GLLB-SC run on Au3CsO2 in P-3m1, No. 164, on the lattice of CsAg3O2 finished: conduction-band effective mass = 2.65 m_e
DFT-PBE run on TiCaSrO4 in I4mm, No. 107, -3% biaxial strain in the (001) plane (remark: doubtful) finished: conduction-band effective mass = 0.57 m_e
DFT-PBE run on Al2NP in P-6m2, No. 187 finished: conduction-band effective mass = 0.13 m_e
DFT-PBE run on ordered Hf0.5Zr0.5O2 in I4_1/a, No. 88, +1.6% uniaxial strain along [001] finished: conduction-band effective mass = 0.90 m_e
DFT-PBEsol run on KLuHf2O6 in Amm2, at 8 GPa finished: conduction-band effective mass = 0.49 m_e
DFT (LDA) run on Sn2LaKO6 in P4/mmm, No. 123 finished: conduction-band effective mass = 0.21 m_e
GFN1-xTB (tight binding) run on ordered Si2.5Ge0.5N4 in Pm, No. 6, +2.4% uniaxial strain along [010] finished: conduction-band effective mass = 0.86 m_e
DFT-r2SCAN run on AlInGaN3 in Imm2, No. 44 (remark: doubtful) finished: conduction-band effective mass = 0.32 m_e
PBEsol+U run on ZrHfSi2O8 in Immm, No. 71 finished: conduction-band effective mass = 0.55 m_e
DFT-PBEsol run on Al2Ga2CdMgO8 in Imm2, No. 44, +2% uniaxial strain along [100] finished: conduction-band effective mass = 0.28 m_e
rev-vdW-DF2 run on SnCdO2 in P4mm, No. 99, at 4.5 GPa (remark: doubtful: the gap is so narrow that the bands may be inverted) finished: conduction-band effective mass = 0.35 m_e
DFT-PBE run on ordered AlAs0.5Sb0.5 in Pmn2_1, No. 31, -1.5% uniaxial strain along [010] finished: conduction-band effective mass = 0.35 m_e